Computed values

PBE0-D3(BJ)//ωB97X-D3(BJ) run on gaseous Ni(dmap), name: (1-dimethylamino-2-propoxo)nickel (remark: not checked against measurements; a ground state's spin is unsure) finished: EA_ad = 0.39 eV, E(neutral) − E(anion) at the anion's equilibrium geometry = 0.54 eV
HSE06 on r2SCAN geometries run on In-Ga-Zn oxide (amorphous, 3:1:1 metal atomic ratio), In atom (bonded to 6 O; 2.67 Å from the defect) at interstitial H (charge -1; as a hydroxyl; nearest metals In at 2.7 Å, In at 2.8 Å, In at 2.9 Å, Ga at 2.9 Å and Zn at 3.1 Å) (remark: such values missed their lab check, which had only other elements; a learned potential made the glass; it may ionize in a larger cell; metals trap two of the electrons, and in HSE06 such forms are almost never as stable as charge +1; includes a lasting rearrangement of the glass) finished: indium-115 quadrupolar coupling C_Q = 254 MHz
HSE06-D3(BJ)//r2SCAN+rVV10 run on a-SiO2 with an OH site density of 4.1 sites/nm², tricarbonyl(trimethylenemethane)ruthenium adsorbed on a full inhibitor layer of acetic acid (bound by AcOH + OH* → C2H3O2* + H2O; 3.4 per nm²), 1.45 nm² supercell (remark: not checked against measurements; one patch of a glass that a learned potential made; the slab has a lower form) finished: E_ads of the molecule (negative = bound) = -0.64 eV
PBE0-D3(BJ) run on gas-phase reaction LaCp2(NEtMe) → LaCp2 + NEtMe finished: La-N internuclear distance to the outgoing ligand in the undissociated reactant = 2.264 Å, total Wiberg-Mayer bond index to the leaving ligand = 0.97, relaxed force constant of the bond that breaks = 191 N/m, total Bader charge of the departing ligand in the reactant complex = -0.64 e, ΔE_elec for dissociation into unrelaxed fragments = 344 kJ mol⁻¹
rev-vdW-DF2//r2SCAN+rVV10 run on a-Al2O3 with an OH site density of 7.2 sites/nm², reaction butanal → C4H7O* + H* (as an enolate), 1.11 nm² supercell (remark: r2SCAN+rVV10 missed its lab check on barriers; one patch of a glass that a learned potential made; the slab has a lower form) finished: E_TS − E(separated reactants) = -0.06 eV
PBEsol run on wurtzite Al0.67Sc0.33N with 2.08% La on the cation sublattice, fully relaxed Al31Sc16LaN48 supercell, one special quasi-random structure (remark: the same calculation in r2SCAN+rVV10 missed its lab check) finished: ε_xx^∞ (x ⊥ c) = 5.57, high-frequency relative permittivity ε_∞ along c = 5.82
r2SCAN-D4//ωB97X-D3(BJ) run on gas-phase dissociative ionization e⁻ + MoOCl(NEt2) → MoCl(NEt2)⁺ (rearranged) + O + 2 e⁻ (remark: not checked against measurements; a ground state's spin is unsure) finished: minimum energy thermochemically required for the reaction at 0 K = 13.14 eV
r2SCAN run on Ir (Fm-3m), in tension along [221], other stresses relaxed finished: small-strain Young's modulus = 644 GPa
DD-r2SCAN run on monoclinic hafnium(IV) oxide (P2_1/c), defect pair of hydrogen at an interstitial site and strontium replacing hafnium, spin-polarized, total moment 1 μB at charge state -2 and 0 μB at charge state -3 (remark: one charge is never the lowest (negative U); the pair isn't bound at some charges; such values missed their lab check) finished: vertical emission energy for radiative electron capture at charge state -2 = 0.98 eV, vertical photoionization energy for electron emission from charge state -3 = 5.00 eV
HSE06 on r2SCAN geometries run on In-Ga-Zn oxide (amorphous, 2:1:1 metal atomic ratio), In atom (bonded to 5 O; 3.34 Å from the defect) at interstitial H (charge -1; as H on metal; nearest metals Ga at 1.6 Å, Zn at 2.4 Å, In at 2.7 Å, In at 3.3 Å and In at 3.3 Å) (remark: such values missed their lab check, which had only other elements; a learned potential made the glass; usually not the lowest form at this charge) finished: indium-115 quadrupolar coupling C_Q = 173 MHz
r2SCAN+rVV10 run on single Sb adatom on monolayer MoS2, not reacted with the substrate (remark: this method missed its lab check) finished: atomic binding energy to the surface, referenced to the atom in vacuum (positive if bound) = 0.28 eV
PBEsol on r2SCAN geometries run on an extra Ni atom in amorphous SiO2, charge -1, Fermi level at mid-gap, mean over cells' lowest sites (remark: not checked against measurements; a learned potential made the glass) finished: solution energy referenced to bulk Ni = 4.91 eV, formation energy with μ_Ni set to the energy of an isolated Ni atom = -0.55 eV
DD-PBE0 run on molecular O2 interstitial defect in amorphous InZnO (In/Zn = 1/2), at a site beside a void where it rests at charge 0 as a triplet O2 molecule, with O bonded to In at 2.52 Å, In at 2.55 Å, and O bonded to Zn at 2.49 Å (remark: a learned potential made the glass; not checked against measurements, and a related check on crystals missed; one site in one model; includes a lasting rearrangement of the glass) finished: correlation energy U including structural relaxation = 0.07 eV
collision-limit rate theory on ωB97M-V//ωB97X-D3(BJ) run on gas-phase protolytic ligand exchange between AlCl3 and (CH3)2NNH2 forming Al(CH3N(CH3)NH)Cl2 and HCl (remark: this method missed its lab check on rates; no saddle was found, and the real rate may be far lower; the pair may be trapped as a complex) finished: log10 of an upper bound on the fraction of collisions that lead to reaction at 100 °C in the high-pressure limit = -5.0, log10 of an upper bound on the fraction of collisions that lead to reaction at 200 °C in the high-pressure limit = -4.2, log10 of an upper bound on the fraction of collisions that lead to reaction at 300 °C in the high-pressure limit = -3.6, log10 of an upper bound on the fraction of collisions that lead to reaction at 400 °C in the high-pressure limit = -3.2
r2SCAN-D4//PBE0-D3(BJ) run on gas-phase reaction Si(CH3)3(N(C(CH3)(NCH3))(CH3)) → Si(CH2)(CH3)(N(C(CH3)(NCH3))(CH3)) + CH4 (remark: the same calculation in ωB97M-V missed its lab check on main-group barriers) finished: activation enthalpy ΔH‡ at 298 K, one step = 304.6 kJ mol⁻¹
transition-state theory on r2SCAN+rVV10 run on amorphous hydrogenated silicon carbonitride (a-SiCN:H) containing 21 at.% hydrogen (Si46N32C26H28 model), reaction Si-H + HF → Si-F + H2 of one molecule with one Si-H bond, at one 1.49 Å bond picked as typical, with the attacked Si bonded to H at 1.49, N at 1.87, C at 1.88 and C at 1.98 Å, and the leaving H to 1 Si (remark: not checked against measurements; the glass is a bond-switching model; no tunnelling or back reaction) finished: log10 of the frequency factor in s⁻¹ at 25 °C, zero-point term included = 14.1, log10 of the frequency factor in s⁻¹ at 400 °C, zero-point term included = 13.3, log10 of the frequency factor in s⁻¹ at 900 °C, zero-point term included = 13.1
PBEsol on HSE06 geometries run on diamond cubic Si (Fd-3m), interstitial Os, charge 0, spin 1, about Td symmetry, nucleus: Si with 4 Si at 2.35 to 2.36 Å, 4.51 Å from the atom with the most spin, mean of 12 alike (remark: the isotropic part lacks core polarization) finished: A_iso(²⁹Si) = -10.9 MHz, anisotropic ²⁹Si hyperfine constant b (A∥ = a + 2b) = -0.69 MHz
CCSD(T)//PBE0-D3(BJ) run on gas-phase reaction Ru(PhEt)(dmbd) → Ru(PhEt) + dmbd, PhEt: ethylbenzene, dmbd: 2,3-dimethylbutadiene (remark: not checked against measurements) finished: bond dissociation enthalpy (BDE) at 298 K = 383.9 kJ mol⁻¹
HSE06 run on Si2ON2 (Cmc21), Rh on Si's site, with the pure elements as reservoirs (remark: a hybrid suits this metal reservoir poorly; not checked against measurements) finished: ΔE_f(q = -3) with the Fermi energy at the VBM = 19.98 eV, ΔE_f(q = -4) with the Fermi energy at the VBM = 25.90 eV
ωB97M-V//ωB97X-D3(BJ) run on the gas-phase dissociative ionization e⁻ + Ru(C6H6)(C4H6) → Ru(C6H6) + 1,3-C4H6⁺ + 2 e⁻, ligand: butadiene (remark: not checked against measurements) finished: minimum energy thermochemically required for the reaction at 0 K = 12.11 eV
detailed balance with unit sticking on rev-vdW-DF2 run on SiHF3* on Si-terminated IrSi(011) (setting with b < a < c) (remark: this method missed its lab check on binding energies) finished: log10 of the rate constant for desorption in s⁻¹ at 200 °C = 13.0, log10 of the rate constant for desorption in s⁻¹ at 300 °C = 13.2, log10 of the rate constant for desorption in s⁻¹ at 400 °C = 13.4
r2SCAN+rVV10//rev-vdW-DF2 run on solid C3H9B3Cl3N3 (SMILES CN1B(Cl)N(C)B(Cl)N(C)B1Cl), molecular solid, space group: P-1, formula units per primitive cell: 4 (remark: the same calculation in rev-vdW-DF2 missed its lab check on differences between like compounds) finished: E_sub (no ZPE or thermal corrections) = 102.5 kJ mol⁻¹, sublimation enthalpy ΔH_sub at 298 K = 98.1 kJ mol⁻¹
scalar-relativistic Hartree-Fock run on pair of neutral Ne and Cr atoms in vacuum, collision: head-on, energy: CM frame, electronic state: lowest found (remark: not checked against measurements) finished: distance of closest approach at 1 eV = 1.997 Å, distance of closest approach at 3 eV = 1.676 Å, distance of closest approach at 10 eV = 1.364 Å, distance of closest approach at 30 eV = 1.117 Å, distance of closest approach at 100 eV = 0.824 Å, distance of closest approach at 300 eV = 0.588 Å
LAK on r2SCAN geometries run on amorphous InGaZnO4 of low density (5.53 g/cm³), O atom (bonded to 1 In, 1 Ga and 1 Zn at 1.84 to 2.15 Å), defect-free, quenched sample 4 (remark: such values missed their lab check; a learned potential made the glass) finished: nuclear quadrupole coupling constant C_Q of ¹⁷O = 5.40 MHz
optB88-vdW//rev-vdW-DF2 run on decomposition of surface-bound CH3O to surface-bound HCHO and hydrogen adatom on Ru(10-15) (remark: not checked against measurements) finished: energy of reaction with all species adsorbed separately = -0.02 eV
DD-r2SCAN run on wurtzite gallium mononitride, defect pair of a vacancy on the gallium sublattice and tin replacing gallium, spin-polarized, total moment 2 μB at charge state 0 and 1 μB at charge state -1 finished: generalised configuration coordinate offset ΔQ between the 0 and -1 charge states = 1.73 amu^½ Å, maximum ionic displacement between the 0 and -1 charge states = 0.11 Å
r2SCAN run on TiSi2 (Fddd), C54 structure, axes b < a < c, in uniaxial strain normal to (100), lateral lattice held finished: minimum phonon frequency over q-points commensurate with a small supercell at a tensile strain of 10.5% (excluding acoustic modes at Γ, imaginary given as negative) = 3.14 THz
RPBE run on Sigma 17 (410)[001] symmetrical tilt GB in TiN with the NaCl structure (remark: not checked against measurements) finished: grain boundary energy = 1.597 J m⁻²
ωB97M-V//ωB97X-D3(BJ) run on gas-phase oxidative addition Rh(acac)(cod) + HCl → RhH(acac)(cod)Cl, acac: acetylacetonate, cod: 1,5-cyclooctadiene (remark: this method missed its lab check on transition metals' reaction enthalpies; a species has a lower, rearranged form) finished: ΔH_r(T = 298 K) = 1.0 kJ mol⁻¹, ΔG_rxn (100 °C, 1 bar) = 56.8 kJ mol⁻¹, ΔG_rxn (200 °C, 1 bar) = 72.0 kJ mol⁻¹, ΔG_rxn (300 °C, 1 bar) = 87.1 kJ mol⁻¹, ΔG_rxn (400 °C, 1 bar) = 102.1 kJ mol⁻¹
rev-vdW-DF2//r2SCAN+rVV10 run on pristine InP(110) after adsorption of 8.2 HBr/nm², removal of one surface atom as InBr3(g), 1.47 nm² surface cell (remark: not checked against measurements; a rebuilt layer, which a real surface needn't reach; an upper bound) finished: removal energy of the most easily removed site found, with surface species providing any ligands = 2.59 eV
optB88-vdW//PBE0-D3(BJ) run on gas-phase reaction cyclo[CH(CH(CH3)2)CH2CH2CH(CH3)CH2CH2] → cyclo[C(CH3)CH2CH2CH(CH(CH3)2)CH2CH] + H2 (remark: not checked against measurements) finished: ΔH_r(T = 298 K) = 90.6 kJ mol⁻¹
r2SCAN+rVV10 run on wz-GaN:Li,Nb with 12.5% Li and 12.5% Nb as percentages of all cation sites, fully relaxed Ga36Li6Nb6N48 supercell, one special quasi-random structure (remark: not checked against measurements; the gap is narrow, which makes responses unsure; functionals disagree widely) finished: electromechanical coupling factor kt² = 0.0 %